Calculated properties

## Cu3Se3TeV (space group R3m)
PET-OMAD-S+D3(BJ) (machine-learned potential) results
elastic modulus C44: 26.24 GPa
Poisson's ratio (Hill): 0.284
longitudinal wave velocity of the polycrystalline aggregate: 3.498 km s⁻¹
polycrystalline transverse sound velocity: 1.923 km s⁻¹
Debye temperature from elastic constants: 233.8 K

## Ag3Mg2Sc2 (space group R-3m)
PET-MAD-S 1.6 (machine-learned potential) results
elastic modulus C44: 15.10 GPa
Poisson's ratio (Hill): 0.390
longitudinal wave velocity of the polycrystalline aggregate: 3.714 km s⁻¹
polycrystalline transverse sound velocity: 1.576 km s⁻¹
Debye temperature from elastic constants: 193.4 K

## Be2P2Sr (space group P-3m1)
PET-OMAD-S+D3(BJ) (machine-learned potential) results
elastic modulus C44: 52.74 GPa
Poisson's ratio (Hill): 0.220
longitudinal wave velocity of the polycrystalline aggregate: 6.914 km s⁻¹
polycrystalline transverse sound velocity: 4.142 km s⁻¹
Debye temperature from elastic constants: 537.9 K

## S2SeTeZn4 (space group P3m1)
PET-OMat-S+D3(BJ) (machine-learned potential) results
elastic modulus C44: 20.35 GPa
Poisson's ratio (Hill): 0.323
longitudinal wave velocity of the polycrystalline aggregate: 4.398 km s⁻¹
polycrystalline transverse sound velocity: 2.250 km s⁻¹
Debye temperature from elastic constants: 266.5 K

## B2In3P2Sb3 (space group R3m)
PET-OMAD-S (machine-learned potential) results
elastic modulus C44: 22.63 GPa
Poisson's ratio (Hill): 0.376
estimated Vickers hardness (empirical correlation): 2.230 GPa
longitudinal wave velocity of the polycrystalline aggregate: 3.651 km s⁻¹
polycrystalline transverse sound velocity: 1.628 km s⁻¹
Debye temperature from elastic constants: 190.5 K

## Al4MgSr (space group P6/mmm)
PET-MAD-S 1.6 (machine-learned potential) results
elastic modulus C44: 26.31 GPa
Poisson's ratio (Hill): 0.247
longitudinal wave velocity of the polycrystalline aggregate: 5.520 km s⁻¹
polycrystalline transverse sound velocity: 3.199 km s⁻¹
Debye temperature from elastic constants: 375.2 K

## Au2Pd2Zn (space group I4/mmm)
PET-OMat-S (machine-learned potential) results
elastic modulus C44: 56.26 GPa
Poisson's ratio (Hill): 0.383
longitudinal wave velocity of the polycrystalline aggregate: 3.683 km s⁻¹
polycrystalline transverse sound velocity: 1.604 km s⁻¹
Debye temperature from elastic constants: 214.0 K

## GeZn2 (space group Fm-3m)
HSE06 results
elastic modulus C44: 33.25 GPa
Poisson's ratio (Hill): 0.329
longitudinal wave velocity of the polycrystalline aggregate: 4.070 km s⁻¹
polycrystalline transverse sound velocity: 2.055 km s⁻¹
Debye temperature from elastic constants: 260.8 K